RbPbAs [P63mc] / r2SCAN + spin-orbit coupling / valence-band spin-splitting energy: 140 meV / conduction band spin-splitting energy: 300 meV / spin-splitting coefficient α_CB: 2.3 eV Å
LuMoO4Br [P-1] / r2SCAN + spin-orbit coupling / valence-band spin-splitting energy: 0.00 meV / valence-band spin-splitting coefficient α: 0.00 eV Å / conduction band spin-splitting energy: 0.00 meV / spin-splitting coefficient α_CB: 0.00 eV Å
Li2PbCeCl8 [P-1] / r2SCAN + spin-orbit coupling / valence-band spin-splitting energy: 0.00 meV / valence-band spin-splitting coefficient α: 0.00 eV Å / conduction band spin-splitting energy: 0.00 meV / spin-splitting coefficient α_CB: 0.00 eV Å
C9H16N2O3 [P-1] / r2SCAN + spin-orbit coupling / valence-band spin-splitting energy: 0.00 meV / valence-band spin-splitting coefficient α: 0.00 eV Å / conduction band spin-splitting energy: 0.00 meV / spin-splitting coefficient α_CB: 0.00 eV Å
PtSnSe [P213] / r2SCAN + spin-orbit coupling / valence-band spin-splitting energy: 130 meV / conduction band spin-splitting energy: 14 meV
Y2Br3 [C2/m] / r2SCAN + spin-orbit coupling / valence-band spin-splitting energy: 0.00 meV / valence-band spin-splitting coefficient α: 0.00 eV Å / conduction band spin-splitting energy: 0.00 meV / spin-splitting coefficient α_CB: 0.00 eV Å
C2H5AgN2O5 [P21/c] / r2SCAN + spin-orbit coupling / valence-band spin-splitting energy: 0.00 meV / valence-band spin-splitting coefficient α: 0.00 eV Å / conduction band spin-splitting energy: 0.00 meV / spin-splitting coefficient α_CB: 0.00 eV Å
La2Cu2O2SeS [P4mm] / r2SCAN + spin-orbit coupling / valence-band spin-splitting energy: 0.00 meV / conduction band spin-splitting energy: 0.00 meV
AgPb2BrCl4 [C2/m] / r2SCAN + spin-orbit coupling / valence-band spin-splitting energy: 0.00 meV / valence-band spin-splitting coefficient α: 0.00 eV Å / conduction band spin-splitting energy: 0.00 meV / spin-splitting coefficient α_CB: 0.00 eV Å
Ce2ThO6 [Immm] / r2SCAN + spin-orbit coupling / valence-band spin-splitting energy: 0.00 meV / valence-band spin-splitting coefficient α: 0.00 eV Å / conduction band spin-splitting energy: 0.00 meV / spin-splitting coefficient α_CB: 0.00 eV Å
BiInTe3 [P21/m] / r2SCAN + spin-orbit coupling / valence-band spin-splitting energy: 0.00 meV / valence-band spin-splitting coefficient α: 0.00 eV Å / conduction band spin-splitting energy: 0.00 meV / spin-splitting coefficient α_CB: 0.00 eV Å
ordered Mg0.5Hg0.5S [Pmc21] / r2SCAN + spin-orbit coupling / valence-band spin-splitting energy: 7 meV / valence-band spin-splitting coefficient α: 0.32 eV Å / conduction band spin-splitting energy: 0.00 meV